Crystal; Space group; Functional; Result
orthorhombic Sc3AlSe6 (scandium aluminum selenide); Cmc21, #36; r²SCAN; "nearest neighbours (Al–Se) 2.37 Å; nearest neighbours (Sc–Se) 2.68 Å"
triclinic C32H24N2O2; P-1, #2; r²SCAN+rVV10; "nearest neighbours (C–H) 1.08 Å; nearest neighbours (C–N) 1.32 Å; nearest neighbours (C–O) 1.35 Å; nearest neighbours (C–C) 1.37 Å"
monoclinic Ti-Nb-In compound TiNb3In; C2/m, #12; r²SCAN; "nearest neighbours (Nb–Nb) 2.64 Å; nearest neighbours (Ti–Nb) 2.67 Å; nearest neighbours (In–In) 2.89 Å"
monoclinic Tl2AgTaS4 (thallium silver tantalum sulfide); P21/c, #14; r²SCAN+rVV10; "nearest neighbours (Ta–S) 2.27 Å; nearest neighbours (Ag–S) 2.55 Å; nearest neighbours (Tl–S) 3.06 Å"
trigonal Sr3MnSi2O8; P-3m1, #164; r²SCAN+U; "nearest neighbours (Si–O) 1.59 Å; nearest neighbours (Mn–O) 2.15 Å; nearest neighbours (Sr–O) 2.30 Å"
trigonal MnNpI6 (manganese neptunium iodide); P-31m, #162; r²SCAN+U+rVV10; "nearest neighbours (Mn–I) 2.92 Å; nearest neighbours (Np–I) 2.99 Å"
monoclinic CuCd2NpO6 (copper cadmium neptunium oxide); C2/m, #12; r²SCAN+U; "nearest neighbours (Np–O) 1.94 Å; nearest neighbours (Cu–O) 1.95 Å; nearest neighbours (Cd–O) 2.16 Å"
trigonal Ca-Ag-In compound Ca6AgIn2; P-3m1, #164; r²SCAN; "nearest neighbours (Ca–Ag) 2.93 Å; nearest neighbours (Ca–In) 3.22 Å"
tetragonal Sr-Ru-Ga compound SrRuGa6; P4/mmm, #123; r²SCAN; "nearest neighbours (Ga–Ga) 2.47 Å; nearest neighbours (Ru–Ga) 2.54 Å; nearest neighbours (Sr–Ga) 3.28 Å"
orthorhombic PrNiC2 (praseodymium nickel carbide); Amm2, #38; r²SCAN; "nearest neighbours (C–C) 1.36 Å; nearest neighbours (Ni–C) 1.96 Å; nearest neighbours (Pr–C) 2.78 Å"
Zr2NS; P63/mmc; r²SCAN; "nearest neighbours (Zr–N) 2.28 Å; nearest neighbours (Zr–S) 2.68 Å"
tetragonal TbTiSi (terbium titanium silicide); P4/nmm, #129; r²SCAN; "nearest neighbours (Ti–Si) 2.70 Å; nearest neighbours (Tb–Si) 2.98 Å"
hexagonal Sr-Ga-Al compound SrGaAl; P-6m2, #187; r²SCAN; "nearest neighbours (Ga–Al) 2.53 Å; nearest neighbours (Sr–Ga) 3.50 Å"
triclinic C4H4Mn3O10P2; P-1, #2; r²SCAN+U+rVV10; "nearest neighbours (H–C) 1.09 Å; nearest neighbours (C–O) 1.25 Å; nearest neighbours (P–O) 1.52 Å; nearest neighbours (Mn–O) 2.06 Å"
PuNi3; R-3m; r²SCAN; "nearest neighbours (Ni–Ni) 2.43 Å; nearest neighbours (Pu–Ni) 2.83 Å"
monoclinic Fe4(C2O4)(PO4)2·2H2O; P21/c, #14; r²SCAN+U+rVV10; "nearest neighbours (H–O) 0.98 Å; nearest neighbours (C–O) 1.25 Å; nearest neighbours (P–O) 1.53 Å; nearest neighbours (Fe–O) 2.01 Å"